Calculated properties

When an In atom (neighbours O at 2.04, 2.17, 2.28, 2.45 and 2.47 Å; nearest metal Zn at 2.80 Å; 2.12 Å from the defect) with the most spin in its sphere at an O vacancy holding one H (charge 0; as H on metal; the missing O was bonded to 1 In and 2 Zn; nearest metals Zn at 1.3 Å, Zn at 2.1 Å, In at 2.1 Å, Ga at 3.1 Å and Zn at 3.7 Å) in amorphous InGaZnO4 of low density (5.53 g/cm³) is calculated with HSE06 on r2SCAN geometries (remark: not checked against measurements; a learned potential made the glass; it may ionize in a larger cell; this method's Ga and In couplings were 30 to 70% too small in two measured radicals; the isotropic part lacks core polarization; this form is never the stable one in HSE06), the Fermi contact term for ¹¹⁵In is 4472 MHz, the weakest principal hyperfine coupling to the indium-115 nucleus is 4400 MHz, the intermediate-magnitude principal value of the ¹¹⁵In hyperfine tensor is 4408 MHz and the ¹¹⁵In A-tensor principal value (largest by absolute value) is 4609 MHz.
When an In atom (neighbours O at 2.05, 2.09, 2.13, 2.19, 2.23 and 2.59 Å; nearest metal Ga at 2.79 Å; 4.06 Å from the defect) at interstitial H (charge 0; as H on metal; nearest metals Zn at 1.7 Å, Ga at 2.3 Å, Ga at 2.6 Å, Ga at 2.9 Å and Ga at 3.0 Å) in amorphous phase of In-Ga-Zn-O with 1:2:1 cation stoichiometry is calculated with LAK on r2SCAN geometries (remark: a learned potential made the glass; the isotropic part lacks core polarization; this form is never the stable one in HSE06), the Fermi contact term for ¹¹⁵In is -23.6 MHz, the weakest principal hyperfine coupling to the indium-115 nucleus is -20.7 MHz, the intermediate-magnitude principal value of the ¹¹⁵In hyperfine tensor is -24.7 MHz and the ¹¹⁵In A-tensor principal value (largest by absolute value) is -25.4 MHz.
We ran r²SCAN on an In atom (neighbours O at 2.12, 2.15, 2.19, 2.20 and 2.25 Å; nearest metal In at 3.17 Å; 4.87 Å from the defect) at an O vacancy (charge +1; the missing O was bonded to 3 In; nearest metals In at 1.9 Å, In at 2.1 Å, In at 2.2 Å, Zn at 3.5 Å and Zn at 3.6 Å) in amorphous ternary oxide containing indium and zinc in a mole ratio of 2 to 1 (remark: not checked against measurements; a learned potential made the glass; the structure isn't a minimum in HSE06; it may ionize in a larger cell; this method's Ga and In couplings were 30 to 70% too small in two measured radicals; the isotropic part lacks core polarization; this form is never the stable one in HSE06) and found that its Fermi contact term for ¹¹⁵In is 96.2 MHz, its weakest principal hyperfine coupling to the indium-115 nucleus is 94.3 MHz, its intermediate-magnitude principal value of the ¹¹⁵In hyperfine tensor is 94.8 MHz and its ¹¹⁵In A-tensor principal value (largest by absolute value) is 99.4 MHz.
When an In atom (neighbours O at 2.12, 2.13, 2.15 and 2.28 Å; nearest metal Zn at 3.02 Å; 3.48 Å from the defect) with the most spin in its sphere at an O vacancy holding one H (charge 0; as H on metal; the missing O was bonded to 1 In, 1 Ga and 2 Zn; nearest metals Zn at 1.9 Å, Ga at 2.0 Å, In at 2.1 Å, Zn at 2.3 Å and Zn at 3.4 Å) in amorphous In-Ga-Zn oxide (In:Ga:Zn = 1:1:2) is calculated with r²SCAN (remark: not checked against measurements; a learned potential made the glass; it may ionize in a larger cell; this method's Ga and In couplings were 30 to 70% too small in two measured radicals; the isotropic part lacks core polarization; this form is never the stable one in HSE06), the Fermi contact term for ¹¹⁵In is 2321 MHz, the weakest principal hyperfine coupling to the indium-115 nucleus is 2265 MHz, the intermediate-magnitude principal value of the ¹¹⁵In hyperfine tensor is 2271 MHz and the ¹¹⁵In A-tensor principal value (largest by absolute value) is 2427 MHz.
When an In atom (neighbours O at 2.06, 2.16, 2.16, 2.20 and 2.21 Å; nearest metal Zn at 2.99 Å; 4.58 Å from the defect) at an O vacancy (charge +1; the missing O was bonded to 2 In and 2 Zn; nearest metals Zn at 2.0 Å, In at 2.0 Å, In at 2.4 Å, Zn at 2.8 Å and In at 3.4 Å) in amorphous phase of In-Ga-Zn-O with 2:1:3 cation stoichiometry is calculated with LAK on r2SCAN geometries (remark: not checked against measurements; a learned potential made the glass; it may ionize in a larger cell; the isotropic part lacks core polarization; this form is never the stable one in HSE06), the Fermi contact term for ¹¹⁵In is 59.0 MHz, the weakest principal hyperfine coupling to the indium-115 nucleus is 58.1 MHz, the intermediate-magnitude principal value of the ¹¹⁵In hyperfine tensor is 58.6 MHz and the ¹¹⁵In A-tensor principal value (largest by absolute value) is 60.4 MHz.
When an In atom (neighbours O at 2.01, 2.11, 2.15, 2.20 and 2.28 Å; nearest metal In at 3.30 Å; 4.87 Å from the defect) at an O vacancy (charge +1; the missing O was bonded to 2 In, 1 Ga and 1 Zn; nearest metals In at 2.1 Å, Zn at 2.3 Å, In at 2.6 Å, In at 3.2 Å and Ga at 3.2 Å) in amorphous phase of In-Ga-Zn-O with 5:1:3 cation stoichiometry is calculated with HSE06 on r2SCAN geometries (remark: not checked against measurements; a learned potential made the glass; it may ionize in a larger cell; this method's Ga and In couplings were 30 to 70% too small in two measured radicals; the isotropic part lacks core polarization; this form is never the stable one in HSE06), the Fermi contact term for ¹¹⁵In is 86.0 MHz, the weakest principal hyperfine coupling to the indium-115 nucleus is 84.0 MHz, the intermediate-magnitude principal value of the ¹¹⁵In hyperfine tensor is 84.0 MHz and the ¹¹⁵In A-tensor principal value (largest by absolute value) is 91.0 MHz.
When an In atom (neighbours O at 2.12, 2.22, 2.23, 2.26, 2.31 and 2.31 Å; nearest metal Zn at 3.17 Å; 4.57 Å from the defect) at an O vacancy (charge +1; the missing O was bonded to 3 In and 1 Ga; nearest metals In at 1.9 Å, In at 2.0 Å, Ga at 2.4 Å, In at 2.8 Å and Zn at 3.3 Å) in amorphous phase of In-Ga-Zn-O with 2:1:1 cation stoichiometry is calculated with LAK on r2SCAN geometries (remark: not checked against measurements; a learned potential made the glass; it may ionize in a larger cell; the isotropic part lacks core polarization; this form is never the stable one in HSE06), the Fermi contact term for ¹¹⁵In is 134 MHz, the weakest principal hyperfine coupling to the indium-115 nucleus is 131 MHz, the intermediate-magnitude principal value of the ¹¹⁵In hyperfine tensor is 132 MHz and the ¹¹⁵In A-tensor principal value (largest by absolute value) is 140 MHz.
When an In atom (neighbours O at 2.12, 2.15, 2.19, 2.26 and 2.32 Å; nearest metal Zn at 3.04 Å; 2.18 Å from the defect) with the most spin in its sphere at an O vacancy (charge +1; the missing O was bonded to 2 In and 3 Zn; nearest metals Zn at 1.9 Å, In at 2.2 Å, Zn at 2.4 Å, Zn at 2.6 Å and In at 2.6 Å) in amorphous ternary oxide containing indium and zinc in a mole ratio of 1 to 1 is calculated with r²SCAN (remark: not checked against measurements; a learned potential made the glass; it may ionize in a larger cell; this method's Ga and In couplings were 30 to 70% too small in two measured radicals; the isotropic part lacks core polarization; this form is never the stable one in HSE06), the Fermi contact term for ¹¹⁵In is 1737 MHz, the weakest principal hyperfine coupling to the indium-115 nucleus is 1679 MHz, the intermediate-magnitude principal value of the ¹¹⁵In hyperfine tensor is 1682 MHz and the ¹¹⁵In A-tensor principal value (largest by absolute value) is 1849 MHz.
We ran r²SCAN on an In atom (neighbours O at 2.04, 2.07, 2.11 and 2.14 Å; nearest metal Ga at 3.26 Å; 2.46 Å from the defect) at an O vacancy (charge +1; the missing O was bonded to 3 In and 1 Ga; nearest metals Ga at 1.9 Å, In at 2.3 Å, In at 2.5 Å, In at 2.8 Å and In at 3.5 Å) in amorphous phase of In-Ga-Zn-O with 10:1:1 cation stoichiometry (remark: not checked against measurements; a learned potential made the glass; this method's Ga and In couplings were 30 to 70% too small in two measured radicals; the isotropic part lacks core polarization; this form is never the stable one in HSE06) and found that its Fermi contact term for ¹¹⁵In is 138 MHz, its weakest principal hyperfine coupling to the indium-115 nucleus is 127 MHz, its intermediate-magnitude principal value of the ¹¹⁵In hyperfine tensor is 129 MHz and its ¹¹⁵In A-tensor principal value (largest by absolute value) is 157 MHz.
When an In atom (neighbours O at 2.09, 2.13, 2.15, 2.20 and 2.28 Å; nearest metal Zn at 3.10 Å; 7.05 Å from the defect) at an O vacancy holding one H (charge 0; as H on metal; the missing O was bonded to 1 In and 3 Ga; nearest metals Ga at 1.8 Å, Ga at 2.0 Å, Ga at 2.4 Å, In at 2.5 Å and Ga at 3.3 Å) in amorphous In-Ga-Zn oxide (In:Ga:Zn = 1:4:1) is calculated with LAK on r2SCAN geometries (remark: not checked against measurements; a learned potential made the glass; the isotropic part lacks core polarization; this form is never the stable one in HSE06), the Fermi contact term for ¹¹⁵In is 127 MHz, the weakest principal hyperfine coupling to the indium-115 nucleus is 124 MHz, the intermediate-magnitude principal value of the ¹¹⁵In hyperfine tensor is 124 MHz and the ¹¹⁵In A-tensor principal value (largest by absolute value) is 134 MHz.
When an In atom (neighbours O at 2.14, 2.14, 2.15, 2.18 and 2.22 Å; nearest metal Zn at 3.02 Å; 4.5 Å from the defect) at an O vacancy (charge +1; the missing O was bonded to 3 In and 1 Zn; nearest metals In at 2.1 Å, In at 2.3 Å, Zn at 2.6 Å, In at 2.7 Å and Zn at 2.9 Å) in amorphous phase of In-Ga-Zn-O with 3:1:1 cation stoichiometry is calculated with LAK on r2SCAN geometries (remark: not checked against measurements; a learned potential made the glass; it may ionize in a larger cell; the isotropic part lacks core polarization; this form is never the stable one in HSE06), the Fermi contact term for ¹¹⁵In is 130 MHz, the weakest principal hyperfine coupling to the indium-115 nucleus is 129 MHz, the intermediate-magnitude principal value of the ¹¹⁵In hyperfine tensor is 130 MHz and the ¹¹⁵In A-tensor principal value (largest by absolute value) is 130 MHz.
When an In atom (neighbours O at 2.11, 2.16, 2.18, 2.20, 2.24 and 2.28 Å; nearest metal Ga at 2.95 Å; 4.35 Å from the defect) at an O vacancy (charge +1; the missing O was bonded to 3 Ga; nearest metals Ga at 1.8 Å, Ga at 2.3 Å, Ga at 2.7 Å, Ga at 2.9 Å and Ga at 3.0 Å) in amorphous ternary oxide containing indium and gallium in a mole ratio of 1 to 2 is calculated with HSE06 on r2SCAN geometries (remark: not checked against measurements; a learned potential made the glass; it may ionize in a larger cell; this method's Ga and In couplings were 30 to 70% too small in two measured radicals; the isotropic part lacks core polarization; this form is never the stable one in HSE06), the Fermi contact term for ¹¹⁵In is 73.5 MHz, the weakest principal hyperfine coupling to the indium-115 nucleus is 73.1 MHz, the intermediate-magnitude principal value of the ¹¹⁵In hyperfine tensor is 73.2 MHz and the ¹¹⁵In A-tensor principal value (largest by absolute value) is 74.2 MHz.